Relaxed structures from a DFT study of a Ge dangling bond (backed by three Ge) near the interface of HfO2 on Ge(001)

They can include metastable forms and reference structures, such as a clean host or a free molecule. Learned potentials proposed many of the starting structures, and made any amorphous part.

A reaction's end (Ge88H4Hf37O86), relaxed in r2SCAN:
215
Lattice="11.3521 0 0 0 11.3521 0 -0.0988 -0.4446 27.7928" pbc="T T T"
Ge 11.08 8.85 0.4
Ge 0.423 2.486 0.481
Ge 8.2 5.541 0.52
Ge 5.892 7.971 0.487
Ge 8.75 0.037 0.65
Ge 2.719 0.064 0.598
Ge 5.163 3.256 0.666
Ge 3.355 5.033 0.659
Ge 9.858 7.063 1.653
Ge 7.104 9.822 1.705
Ge 4.247 1.395 1.94
Ge 1.324 9.923 1.94
Ge 10.118 1.433 2.039
Ge 1.513 4.119 1.952
Ge 6.98 4.125 2.047
Ge 4.246 6.919 1.954
Ge 11.323 5.637 3.144
Ge 8.513 8.441 3.231
Ge 5.697 11.238 3.208
Ge 2.795 8.434 3.255
Ge 8.536 2.77 3.358
Ge 2.822 2.698 3.454
Ge 5.677 5.62 3.471
Ge 0.031 11.285 3.486
Ge 7.112 1.273 4.7
Ge 9.95 4.255 4.708
Ge 1.389 6.99 4.666
Ge 4.256 9.857 4.681
Ge 4.251 4.152 4.811
Ge 7.123 7.076 4.77
Ge 9.899 9.82 4.752
Ge 1.438 1.333 4.896
Ge 5.708 2.712 6.147
Ge 2.807 5.595 6.141
Ge -0.007 8.396 6.126
Ge -0.013 2.813 6.187
Ge 8.533 5.643 6.168
Ge 5.667 8.466 6.158
Ge 2.884 11.24 6.21
Ge 8.501 11.249 6.164
Ge 4.306 1.326 7.613
Ge 9.908 1.353 7.569
Ge 1.431 4.206 7.612
Ge 7.111 4.17 7.552
Ge 4.231 7.018 7.555
Ge 9.952 7.023 7.615
Ge 1.413 9.805 7.56
Ge 7.096 9.859 7.605
Ge 0 -0.089 8.947
Ge 5.709 -0.087 9.038
Ge 2.868 2.766 9.003
Ge 8.523 2.786 9.005
Ge 0.01 5.604 9.031
Ge 5.657 5.579 8.959
Ge 2.805 8.397 9
Ge 8.541 8.462 9.025
Ge 1.412 1.324 10.354
Ge 7.127 1.361 10.431
Ge 9.999 4.146 10.442
Ge 7.097 6.998 10.363
Ge 4.237 9.821 10.373
Ge 4.26 4.202 10.463
Ge 1.388 7.02 10.481
Ge 9.96 9.901 10.47
Ge 2.821 -0.087 11.747
Ge 8.553 5.603 11.782
Ge 5.63 8.367 11.759
Ge 8.594 0.032 11.891
Ge 0.048 2.68 11.861
Ge 5.712 2.76 11.853
Ge 2.743 5.547 11.894
Ge 0.044 8.511 11.939
Ge 7.018 9.936 13.048
Ge 4.161 1.367 13.17
Ge 7.335 4.056 13.215
Ge 4.199 6.957 13.232
Ge 9.836 7.128 13.267
Ge 1.504 9.938 13.345
Ge 1.294 4.179 13.358
Ge 10.03 1.358 13.453
Ge 5.897 5.615 14.303
Ge 5.486 -0.176 14.444
Ge 8.125 8.399 14.536
H 10.671 6.489 14.571
Ge 3.188 8.713 14.626
Ge 2.615 2.55 14.663
Ge 9.217 3.329 14.72
O 6.751 7.207 14.708
Ge 0.256 0.08 14.894
Ge 11.109 4.961 15.181
O 4.385 9.977 15.238
O 1.469 1.343 15.517
H 6.319 0.458 15.572
O 5.813 5.183 16.02
O 3.524 2.841 16.113
O 2.559 8.444 16.22
O 2.959 5.621 16.346
O 7.969 8.797 16.254
O 10.868 10.781 16.32
O 8.735 2.941 16.408
O 8.439 5.889 16.672
Hf 6.541 7.086 16.862
O -0.032 7.903 17.019
O 4.921 8.037 17.195
O 4.281 0.515 17.317
Hf 1.788 6.893 17.421
O 8.028 0.475 17.48
O 5.752 3.003 17.5
Hf 7.468 4.146 17.488
Hf 3.946 4.388 17.537
O 2.041 10.635 17.528
Hf 3.975 9.784 17.562
Hf 2.38 1.301 17.698
Hf 6.155 1.073 17.946
O 0.21 5.621 17.891
Hf 0.207 9.71 18.034
O 2.15 3.326 18.086
Hf 9.785 6.71 18.2
Hf 8.131 9.808 18.155
O 6.063 10.25 18.194
O 5.8 5.6 18.368
Hf 9.682 1.554 18.473
O 7.578 7.679 18.52
O 0.455 1.2 18.554
O 9.82 8.617 18.839
O 9.817 10.899 18.825
O 2.759 5.668 18.881
O 1.834 8.323 18.887
O 7.992 2.688 19.006
O 10.417 3.467 18.969
O 8.284 5.231 18.981
Hf 0.862 4.265 19.286
O 3.917 9.878 19.575
O 2.843 1.118 19.732
O 5.711 0.951 19.848
O 4.207 3.752 19.839
Hf 6.747 6.415 19.94
O 0.542 10.211 20.057
O 7.72 10.174 20.128
O 10.207 6.139 20.168
Hf 9.026 3.996 20.479
O 5.936 8.146 20.506
Hf 0.958 0.856 20.646
O 10.053 1.366 20.597
Hf 5.716 10.225 20.575
Hf 2.388 9.094 20.748
O 1.229 2.875 20.814
Hf 3.374 5.429 20.836
Hf 4.393 2.078 20.87
Hf 9.561 10.395 20.943
O 1.218 5.446 21.005
O 7.814 5.411 21.347
O 3.321 7.352 21.322
O 5.336 5.77 21.476
O 10.435 3.918 21.909
Hf 10.963 6.747 21.928
O 9.526 8.576 21.894
O 4.154 9.539 22.037
O 1.999 10.84 21.976
O 8.043 2.998 22.077
O 0.882 8.32 22.133
O 5.417 0.313 22.212
O 10.888 -0.134 22.359
O 8.356 0.133 22.351
Hf 5.143 7.752 22.401
O 3.197 1.743 22.463
O 5.324 3.127 22.462
O 3.023 4.385 22.517
Hf 0.997 3.891 22.621
Hf 9.662 1.827 22.733
O 6.732 9.214 22.713
Hf 6.741 4.481 22.784
Hf 3.637 -0.128 23.285
O 9.528 6.442 23.348
O 0.35 2.047 23.381
O 6.763 6.697 23.372
Hf 0.589 9.88 23.448
O 0.63 5.724 23.523
Hf 8.373 8.208 23.631
Hf 6.799 -0.182 23.724
Hf 3.852 3.194 23.949
O 4.593 7.484 24.33
O 2.427 9.872 24.3
O 9.571 3.408 24.428
O 10.321 9.061 24.431
O 9.272 0.982 24.608
O 4.994 10.426 24.613
O 6.707 1.636 24.727
O 1.871 3.692 24.656
O 7.401 4.532 24.739
O 4.923 4.722 24.699
O 3.107 1.394 24.906
O 7.961 9.887 24.882
O 0.281 -0.138 25.13
Hf 9.387 5.385 25.057
Hf 1.133 1.722 25.227
Hf 6.091 6.308 25.285
Hf 1.456 5.733 25.435
O 8.126 7 25.459
Hf 8.247 2.462 25.616
Hf 3.68 8.881 25.552
Hf 9.703 10.635 25.581
O 2.18 7.531 25.684
O 11.012 5.741 26.168
O 11.203 2.477 26.649
O 5.242 7.814 26.644
O 2.642 4.957 26.889
H 0.302 8.062 26.874
O 8.498 0.6 26.981
H 5.541 2.423 27.045
O 8.645 4.119 26.954
O 3.397 9.95 27.238
O 1.581 0.883 27.584
O 6.706 6.058 27.607
O 9.857 9.786 27.577

A reaction's end (Ge88H4Hf37O86), relaxed in HSE06:
215
Lattice="11.3521 0 0 0 11.3521 0 -0.0988 -0.4446 27.7928" pbc="T T T"
Ge 11.07 8.83 0.427
Ge 0.413 2.476 0.497
Ge 8.182 5.534 0.514
Ge 5.884 7.967 0.489
Ge 2.708 0.059 0.593
Ge 8.756 0.008 0.653
Ge 5.13 3.257 0.681
Ge 3.327 5.031 0.701
Ge 9.84 7.046 1.668
Ge 7.092 9.815 1.712
Ge 1.317 9.922 1.948
Ge 4.226 1.388 1.951
Ge 10.108 1.421 2.048
Ge 1.495 4.103 1.985
Ge 6.964 4.12 2.046
Ge 4.243 6.919 1.967
Ge 11.307 5.63 3.16
Ge 8.498 8.434 3.241
Ge 5.686 11.237 3.212
Ge 2.787 8.434 3.261
Ge 8.523 2.767 3.356
Ge 2.808 2.683 3.476
Ge 5.671 5.616 3.478
Ge 0.024 11.28 3.498
Ge 7.099 1.277 4.699
Ge 9.933 4.25 4.715
Ge 1.374 6.994 4.669
Ge 4.244 9.857 4.685
Ge 4.239 4.151 4.817
Ge 7.11 7.073 4.78
Ge 9.884 9.819 4.757
Ge 1.421 1.325 4.917
Ge 2.79 5.6 6.139
Ge -0.018 8.402 6.133
Ge 8.487 -0.095 6.165
Ge 5.699 2.715 6.151
Ge 11.316 2.807 6.196
Ge 8.529 5.646 6.175
Ge 5.651 8.466 6.16
Ge 2.873 11.233 6.223
Ge 7.104 4.178 7.548
Ge 4.291 1.331 7.614
Ge 9.889 1.35 7.587
Ge 1.406 4.214 7.603
Ge 4.204 7.029 7.555
Ge 9.944 7.034 7.625
Ge 1.393 9.809 7.578
Ge 7.079 9.867 7.596
Ge 5.641 5.588 8.934
Ge -0.024 -0.093 8.976
Ge 5.69 -0.091 9.034
Ge 2.841 2.773 8.985
Ge 8.515 2.806 9.013
Ge 0.007 5.619 9.037
Ge 2.779 8.399 9.02
Ge 8.526 8.485 9.021
Ge 7.067 7.021 10.326
Ge 1.387 1.347 10.361
Ge 7.119 1.354 10.41
Ge 4.234 4.215 10.416
Ge 9.993 4.171 10.45
Ge 4.213 9.834 10.386
Ge 1.403 6.996 10.518
Ge 9.956 9.875 10.51
Ge 8.54 5.68 11.73
Ge 2.792 -0.063 11.759
Ge 5.626 2.726 11.774
Ge 5.614 8.382 11.757
Ge 8.586 0.053 11.889
Ge 0.119 2.788 11.883
Ge 2.73 5.478 11.919
Ge 0.023 8.446 11.991
Ge 7.231 4.07 13.019
Ge 6.96 10.005 13.034
Ge 4.066 1.447 13.198
Ge 4.178 6.962 13.226
Ge 1.462 9.952 13.344
Ge 10.07 1.408 13.395
Ge 9.818 7.076 13.36
Ge 1.124 4.403 13.492
Ge 5.94 5.645 14.253
Ge 5.415 -0.118 14.43
Ge 8.122 8.487 14.477
Ge 8.979 3.281 14.557
Ge 3.165 8.733 14.614
Ge 2.499 2.668 14.703
O 6.821 7.21 14.68
Ge 0.235 0.108 14.909
Ge 10.001 5.437 15.153
O 4.363 9.994 15.225
O 1.44 1.354 15.539
H 6.287 0.485 15.557
H 0.006 5.291 15.817
O 6.065 5.184 15.972
O 3.45 2.816 16.172
O 8.428 2.963 16.223
O 2.591 8.432 16.226
O 7.969 8.825 16.224
O 10.876 10.764 16.329
O 3.049 5.615 16.416
O 8.851 5.927 16.513
Hf 6.555 7.132 16.804
O 0.013 7.899 17.07
O 4.968 8.05 17.131
O 4.285 0.493 17.317
Hf 1.848 6.888 17.448
O 8.07 0.481 17.532
Hf 7.373 4.082 17.494
Hf 3.972 9.783 17.543
O 2.058 10.639 17.515
O 5.688 2.979 17.57
Hf 3.91 4.337 17.629
Hf 2.389 1.305 17.668
Hf 6.161 1.024 17.938
O 0.284 5.651 17.979
Hf 0.246 9.719 18.038
Hf 8.169 9.803 18.142
O 2.154 3.308 18.163
O 6.095 10.248 18.171
O 5.806 5.601 18.321
Hf 9.897 6.73 18.264
O 7.616 7.671 18.447
O 0.477 1.183 18.569
Hf 9.719 1.521 18.56
O 8.308 5.277 18.85
O 9.861 10.867 18.843
O 2.776 5.652 18.94
O 1.921 8.327 18.881
O 9.859 8.612 18.906
O 8.009 2.725 18.978
O 10.44 3.457 18.951
Hf 0.873 4.261 19.341
O 3.957 9.876 19.561
O 2.875 1.12 19.738
O 5.732 0.94 19.841
O 4.225 3.752 19.895
Hf 6.749 6.436 19.88
O 0.62 10.203 20.047
O 7.742 10.165 20.112
O 10.223 6.069 20.213
Hf 9.056 4.054 20.434
O 5.961 8.15 20.482
Hf 1.014 0.839 20.642
O 10.048 1.349 20.597
Hf 5.739 10.232 20.57
Hf 2.434 9.097 20.752
Hf 4.424 2.064 20.903
O 1.242 2.857 20.852
Hf 3.389 5.422 20.888
Hf 9.569 10.375 20.96
O 1.23 5.436 21.05
O 7.818 5.443 21.263
O 3.345 7.351 21.348
O 5.361 5.781 21.449
O 10.442 3.879 21.894
O 9.547 8.563 21.909
O 8.057 3.036 22.012
Hf 10.99 6.741 21.97
O 4.19 9.549 22.02
O 2.029 10.834 21.985
O 0.903 8.319 22.131
O 5.434 0.323 22.211
O 10.916 -0.138 22.339
O 8.371 0.137 22.347
Hf 5.175 7.758 22.392
O 3.223 1.742 22.478
O 5.334 3.157 22.507
Hf 0.999 3.877 22.65
O 3.023 4.387 22.566
Hf 9.66 1.843 22.729
Hf 6.779 4.501 22.731
O 6.757 9.213 22.702
Hf 3.657 -0.127 23.3
O 0.334 2.052 23.42
O 9.525 6.422 23.351
O 6.764 6.691 23.351
Hf 0.609 9.881 23.444
O 0.623 5.708 23.539
Hf 8.383 8.19 23.639
Hf 6.814 -0.201 23.728
Hf 3.857 3.206 23.993
O 4.614 7.494 24.315
O 2.448 9.863 24.292
O 9.515 3.39 24.416
O 10.341 9.054 24.424
O 9.301 0.959 24.606
O 5.015 10.425 24.606
O 6.738 1.604 24.746
O 1.863 3.683 24.687
O 7.356 4.562 24.689
O 4.847 4.725 24.835
O 3.109 1.394 24.913
O 7.983 9.875 24.874
O 0.299 -0.156 25.131
Hf 9.347 5.367 25.07
Hf 1.133 1.71 25.255
Hf 6.073 6.296 25.28
O 8.116 6.999 25.447
Hf 1.441 5.718 25.468
Hf 8.271 2.398 25.644
Hf 3.677 8.86 25.56
Hf 9.724 10.613 25.584
O 2.193 7.511 25.678
O 10.979 5.734 26.153
O 5.23 7.804 26.649
O 11.181 2.45 26.664
O 8.604 4.123 26.926
H 0.293 8.025 26.906
O 8.513 0.57 26.981
O 2.546 4.959 26.962
H 5.495 2.417 27.058
O 3.376 9.955 27.222
O 1.572 0.885 27.592
O 6.71 6.072 27.609
O 9.856 9.761 27.581

A reaction's end (Ge88H4Hf37O86), relaxed in HSE06:
215
Lattice="11.3521 0 0 0 11.3521 0 -0.0988 -0.4446 27.7928" pbc="T T T"
Ge 11.069 8.829 0.424
Ge 0.408 2.473 0.493
Ge 8.18 5.535 0.514
Ge 5.882 7.967 0.488
Ge 2.705 0.059 0.591
Ge 8.755 0.006 0.652
Ge 5.131 3.256 0.677
Ge 3.328 5.03 0.692
Ge 9.837 7.047 1.665
Ge 7.091 9.814 1.711
Ge 4.225 1.388 1.946
Ge 1.315 9.921 1.946
Ge 10.106 1.418 2.047
Ge 1.492 4.105 1.975
Ge 6.962 4.12 2.044
Ge 4.24 6.917 1.964
Ge 11.305 5.632 3.152
Ge 8.498 8.435 3.24
Ge 5.685 11.238 3.209
Ge 2.785 8.433 3.258
Ge 8.521 2.766 3.353
Ge 2.806 2.686 3.468
Ge 5.671 5.616 3.475
Ge 0.024 11.279 3.496
Ge 7.098 1.276 4.698
Ge 9.933 4.251 4.706
Ge 1.369 6.997 4.665
Ge 4.244 9.858 4.68
Ge 4.238 4.152 4.811
Ge 7.111 7.075 4.778
Ge 9.884 9.82 4.757
Ge 1.422 1.328 4.911
Ge 5.697 2.716 6.148
Ge 2.788 5.602 6.128
Ge -0.018 8.405 6.135
Ge 8.488 -0.093 6.164
Ge 11.315 2.809 6.187
Ge 8.534 5.647 6.169
Ge 5.651 8.47 6.157
Ge 2.875 11.237 6.217
Ge 7.108 4.178 7.54
Ge 4.199 7.029 7.542
Ge 4.295 1.327 7.614
Ge 9.892 1.356 7.582
Ge 1.409 4.21 7.592
Ge 9.947 7.031 7.625
Ge 1.396 9.819 7.576
Ge 7.084 9.863 7.595
Ge 5.648 5.6 8.913
Ge -0.025 -0.086 8.975
Ge 5.701 -0.088 9.034
Ge 2.841 2.773 8.979
Ge 8.515 2.806 9.011
Ge 0.018 5.613 9.029
Ge 2.786 8.407 9.01
Ge 8.525 8.478 9.021
Ge 7.061 7.016 10.326
Ge 1.387 1.359 10.367
Ge 7.12 1.363 10.418
Ge 4.257 4.211 10.391
Ge 9.963 4.211 10.443
Ge 4.22 9.838 10.38
Ge 1.376 7.034 10.502
Ge 9.953 9.879 10.499
Ge 2.79 -0.077 11.75
Ge 5.668 2.769 11.787
Ge 2.825 5.58 11.847
Ge 8.541 5.713 11.756
Ge 5.632 8.393 11.758
Ge 8.592 0.051 11.889
Ge 0.011 2.74 11.864
Ge -0.027 8.436 11.994
Ge 7.329 4.034 13.063
Ge 7.036 9.944 13.055
Ge 4.169 1.366 13.155
Ge 1.46 4.137 13.283
Ge 4.245 6.965 13.264
Ge 1.47 9.914 13.318
Ge 9.91 6.972 13.421
Ge 10.029 1.393 13.454
H 0.699 5.07 14.262
Ge 6.017 5.621 14.252
Ge 5.483 -0.186 14.424
Ge 8.216 8.422 14.489
Ge 9.146 3.369 14.636
Ge 3.169 8.72 14.624
Ge 2.653 2.515 14.69
O 6.845 7.212 14.68
Ge 0.268 0.083 14.873
O 4.344 10.006 15.219
O 1.493 1.322 15.51
Ge 10.348 5.473 15.451
H 6.287 0.466 15.568
O 6.109 5.183 15.981
O 3.487 2.823 16.182
O 2.574 8.433 16.234
O 8.003 8.819 16.228
O 8.531 2.973 16.283
O 10.914 10.757 16.299
O 3.054 5.634 16.431
O 8.873 5.951 16.549
Hf 6.58 7.135 16.803
O -0.034 7.92 17.106
O 4.995 8.077 17.091
O 4.284 0.498 17.325
O 8.048 0.493 17.517
Hf 7.405 4.091 17.484
Hf 1.817 6.886 17.453
Hf 3.983 9.789 17.545
O 2.062 10.638 17.542
O 5.71 2.996 17.566
Hf 3.915 4.355 17.638
Hf 2.385 1.306 17.702
Hf 6.154 1.044 17.948
O 0.244 5.658 17.977
Hf 0.243 9.739 18.037
Hf 8.155 9.817 18.133
O 2.149 3.317 18.151
O 6.094 10.255 18.18
O 5.781 5.626 18.324
Hf 9.858 6.77 18.319
Hf 9.703 1.542 18.534
O 7.631 7.675 18.461
O 0.473 1.194 18.565
O 9.861 10.881 18.774
O 8.287 5.277 18.872
O 2.748 5.656 18.942
O 1.896 8.323 18.89
O 8 2.721 18.995
O 10.427 3.463 18.961
O 9.854 8.643 19.013
Hf 0.862 4.263 19.334
O 3.959 9.867 19.561
O 2.865 1.12 19.745
O 5.721 0.945 19.847
O 4.213 3.759 19.891
Hf 6.73 6.43 19.888
O 0.581 10.216 20.056
O 7.753 10.187 20.107
O 10.2 6.063 20.237
Hf 9.038 4.048 20.448
O 5.96 8.154 20.483
O 10.053 1.324 20.579
Hf 5.746 10.234 20.574
Hf 0.988 0.847 20.66
O 1.24 2.864 20.844
Hf 2.427 9.099 20.752
Hf 4.415 2.069 20.906
Hf 3.372 5.426 20.89
Hf 9.607 10.331 20.907
O 1.213 5.437 21.05
O 7.795 5.431 21.275
O 3.335 7.356 21.346
O 5.343 5.785 21.455
O 10.43 3.856 21.894
O 9.546 8.549 21.913
O 8.045 3.024 22.025
Hf 10.981 6.747 21.978
O 4.184 9.551 22.019
O 2.021 10.836 21.983
O 0.9 8.322 22.13
O 5.429 0.324 22.211
O 10.904 -0.153 22.329
O 8.371 0.123 22.347
Hf 5.167 7.761 22.394
O 3.215 1.741 22.48
O 5.32 3.154 22.503
Hf 0.98 3.874 22.647
O 3.007 4.386 22.563
Hf 9.647 1.814 22.716
Hf 6.765 4.494 22.747
O 6.749 9.214 22.696
Hf 3.654 -0.13 23.3
O 0.334 2.032 23.399
O 9.517 6.418 23.355
O 6.759 6.693 23.353
Hf 0.603 9.88 23.445
O 0.613 5.708 23.541
Hf 8.377 8.189 23.637
Hf 6.822 -0.197 23.717
Hf 3.842 3.205 23.988
O 4.609 7.493 24.316
O 2.444 9.861 24.29
O 9.525 3.391 24.423
O 10.338 9.048 24.424
O 9.305 0.956 24.607
O 5.008 10.423 24.605
O 6.746 1.606 24.739
O 1.847 3.679 24.682
O 7.361 4.561 24.698
O 4.857 4.723 24.806
O 3.099 1.395 24.914
O 7.977 9.872 24.872
O 0.294 -0.162 25.131
Hf 9.348 5.366 25.073
Hf 1.121 1.707 25.245
Hf 6.074 6.298 25.28
O 8.112 6.999 25.449
Hf 1.438 5.72 25.466
Hf 8.278 2.4 25.642
Hf 3.676 8.864 25.557
Hf 9.718 10.607 25.583
O 2.189 7.512 25.677
O 10.98 5.737 26.16
O 5.228 7.804 26.648
O 11.173 2.443 26.661
O 8.607 4.122 26.932
O 2.561 4.954 26.946
H 0.294 8.025 26.904
O 8.51 0.567 26.98
H 5.496 2.419 27.053
O 3.374 9.953 27.223
O 1.566 0.882 27.592
O 6.706 6.07 27.61
O 9.854 9.758 27.581
